First-principles data

crystal & space group & system & theory & remark & result \\
\hline
CaIn$_{3}$Pd$_{4}$Sr$_{2}$ & C222 & - & r2SCAN+SOC & - & density of states within about 0.4 eV of the Fermi energy 0.522 states/eV per atom \\
GaNiZn & P4$_{2}$/mmc & - & PBEsol & - & density of states within about 0.4 eV of the Fermi energy 0.377 states/eV per atom; G$_{Hill}$ 56.35 GPa; polycrystalline Young's modulus (Hill) 146.2 GPa; elastic stiffness coefficient c$_{11}$ 222.5 GPa; elastic stiffness coefficient c$_{12}$ 28.40 GPa; elastic stiffness coefficient c$_{13}$ 86.21 GPa \\
Mo$_{4}$S$_{10}$Ta & Cm & neutral S vacancy (site 5 of 10), 30-atom cell & r2SCAN+D3(BJ) & - & density of states within about 0.4 eV of the Fermi energy 0.235 states/eV per atom \\
TaIrCo & P63/mmc & - & HISS & - & density of states within about 0.4 eV of the Fermi energy 0.455 states/eV per atom; G$_{Hill}$ 166.3 GPa; polycrystalline Young's modulus (Hill) 427.8 GPa; elastic stiffness coefficient c$_{11}$ 590.8 GPa; elastic stiffness coefficient c$_{12}$ 266.3 GPa; elastic stiffness coefficient c$_{13}$ 169.7 GPa \\
NbNi$_{2}$ & P6$_{3}$/mmc & - & rev-vdW-DF2 & - & density of states within about 0.4 eV of the Fermi energy 1.369 states/eV per atom \\
C$_{2}$HfN$_{3}$Ti$_{4}$ & C2/m & neutral N vacancy (next to 1 Hf and 5 Ti), 30-atom cell & r2SCAN & - & density of states within about 0.4 eV of the Fermi energy 0.324 states/eV per atom \\
V2NbMoTe8 & Pmm2 & neutral V interstitial, 24-atom cell & r2SCAN & doubtful & density of states within about 0.4 eV of the Fermi energy 0.435 states/eV per atom; spin polarization near the Fermi level -32.32 %; total spin moment m$_{s}$ of the cell 4.21 μB; highest spin magnetic moment among all atomic sites 1.692 μB \\
ClGa$_{4}$La$_{3}$ & I4/mcm & - & PBEsol & - & density of states within about 0.4 eV of the Fermi energy 0.413 states/eV per atom \\
ordered TiTa$_{0.5}$Nb$_{1.5}$Mo$_{5}$ & Pmmm & - & PBEsol & - & density of states within about 0.4 eV of the Fermi energy 0.781 states/eV per atom; mixing energy relative to TiTa$_{2}$Mo$_{5}$ and TiNb$_{2}$Mo$_{5}$ in the I4/mmm structure -0.339 meV atom⁻¹ \\
Hf$_{6}$N$_{7}$Ti & I4/mmm & C substitutional on N (site 3 of 4), 14.3% C & optB88-vdW & - & density of states within about 0.4 eV of the Fermi energy 0.327 states/eV per atom \\
CuIn$_{2}$MnS$_{4}$ & I-42m & neutral In vacancy, 32-atom cell & PBEsol & - & density of states within about 0.4 eV of the Fermi energy 0.224 states/eV per atom; spin polarization near the Fermi level -67.04 %; total spin moment m$_{s}$ of the cell 19.25 μB; highest spin magnetic moment among all atomic sites 3.987 μB \\
Zr5CuSb3 & P63/mcm & - & HSE06 & - & density of states within about 0.4 eV of the Fermi energy 0.453 states/eV per atom \\
CoCu$_{3}$In$_{6}$ & P3m1 & neutral interstitial Cu, 30-atom cell & HSE06 & - & density of states within about 0.4 eV of the Fermi energy 0.245 states/eV per atom \\
Al$_{3}$MgSr & I-4m2 & - & HSEsol & - & density of states within about 0.4 eV of the Fermi energy 0.249 states/eV per atom \\
ordered Ti$_{5}$Ge$_{1.5}$Si$_{1.5}$ & P-62m & Ga substitutional on Si, 1 in 6 & r2SCAN & - & density of states within about 0.4 eV of the Fermi energy 0.648 states/eV per atom \\
Cr$_{4}$PtRh$_{11}$ & I4/mmm & - & r2SCAN-L & - & density of states within about 0.4 eV of the Fermi energy 1.081 states/eV per atom; spin polarization near the Fermi level 26.91 %; highest spin magnetic moment among all atomic sites 2.358 μB \\
NbTa$_{4}$W$_{11}$ & P-4m2 & Hf substitutional on W (site 2 of 7), 9.09% Hf & r2SCAN & - & density of states within about 0.4 eV of the Fermi energy 0.615 states/eV per atom \\
α-tin & - & substitutional Al, 12.5% Al & HSEsol & - & density of states within about 0.4 eV of the Fermi energy 0.339 states/eV per atom \\
YCu2Ga2 & I4/mmm & neutral Y-on-Ga antisite, 25-atom cell & HSE06 & - & density of states within about 0.4 eV of the Fermi energy 0.400 states/eV per atom \\
Ag2InSnTe4 & I-42m & Bi substituting for Ag, 1 in 8 & HSE06 & - & density of states within about 0.4 eV of the Fermi energy 0.240 states/eV per atom \\
Al$_{5}$Rh$_{2}$ & P6$_{3}$/mmc & - & AM05 & - & density of states within about 0.4 eV of the Fermi energy 0.177 states/eV per atom \\
Y8Sn5Bi & I-4 & neutral Y vacancy (site 1 of 2), 28-atom cell & r2SCAN & - & density of states within about 0.4 eV of the Fermi energy 0.344 states/eV per atom \\
O$_{4}$V$_{2}$Zn & I4$_{1}$/amd & Zr substitutional on vanadium, 1 in 8 & HSE06 & - & density of states within about 0.4 eV of the Fermi energy 0.057 states/eV per atom; spin polarization near the Fermi level 99.42 %; total spin moment m$_{s}$ of the cell 3 μB; highest spin magnetic moment among all atomic sites 1.787 μB \\
MgRh$_{3}$Ti$_{2}$ & P4/mmm & neutral Mg vacancy, 24-atom cell & optB86b-vdW & - & density of states within about 0.4 eV of the Fermi energy 0.731 states/eV per atom \\
RhSiV$_{6}$ & Pm-3 & As substitutional on Si, 1 in 4 & HSE06 & - & density of states within about 0.4 eV of the Fermi energy 0.755 states/eV per atom \\
Zr8Al2C3N3 & P-3m1 & - & r2SCAN+SOC & - & density of states within about 0.4 eV of the Fermi energy 0.266 states/eV per atom \\
MnCo2PdNi4 & P-4m2 & - & r2SCAN & - & density of states within about 0.4 eV of the Fermi energy 0.880 states/eV per atom; spin polarization near the Fermi level -64.15 %; highest spin magnetic moment among all atomic sites 3.517 μB \\
Ge$_{3}$Sc$_{10}$Te$_{3}$ & P-62m & - & PBEsol & - & density of states within about 0.4 eV of the Fermi energy 0.793 states/eV per atom \\
NbRu$_{2}$RhAl$_{2}$ & P4mm & point defect Co$_{\mathrm{Ru}}$ (14-fold site), 1-in-8 replacement & PBEsol & - & density of states within about 0.4 eV of the Fermi energy 0.556 states/eV per atom \\
Ta2RuCo5 & Cmmm & - & PBEsol+SOC & - & density of states within about 0.4 eV of the Fermi energy 1.139 states/eV per atom \\
Pt$_{2}$Si$_{3}$ & P6$_{3}$/mmc & Bi substitutional on Si (6-fold site), 16.7% Bi & HSE12s & - & density of states within about 0.4 eV of the Fermi energy 0.309 states/eV per atom \\
AgAu$_{4}$Ba$_{2}$Sb$_{3}$ & C222 & Zn substitutional on Au (site 3 of 3), 1 in 12 & r2SCAN & - & density of states within about 0.4 eV of the Fermi energy 0.293 states/eV per atom \\